Computed values

| Formula | Symmetry | Case | Method | Remark | Result |
|---|---|---|---|---|---|
| Ga2AlAs3 | I-4m2 | (100) surface, 6.1 Å film | LDA | - | ionization energy 5.17 eV |
| SnGe2S3Se3 | P31m | atomically thin sheet, 1 layer | PET-MAD-S 1.6+D3(BJ) (machine-learned potential) | - | cleavage energy 0.33 J/m² |
| CaZnO2 | Cmmm | - | HSE06 | - | calculated band gap 3.32 eV |
| TiTaCN | R3m | Nb substituting for Ta, 1 in 7 | PET-OMat-S (machine-learned potential) | - | substitution energy 0.20 eV |
| AgBiAsI | R3m | neutral I-on-Bi antisite, 28-atom cell, from the pure elements | PW91 | doubtful: it includes the strain energy of another functional's geometry | formation energy 0.48 eV |
| famatinite-type Cu3SbSe4(100) surface | - | 8.6 Å film | PBE | - | surface energy 0.49 J/m² |
| Cu3Au-type Cu3Pt(111) surface | - | 4.2 Å film | PBEsol | doubtful: the k-mesh, or the interpolation on it, may be too coarse | work function 5.17 eV |
| Li2TaNbO6 | Fm-3m | - | PBE | - | calculated band gap 2.06 eV |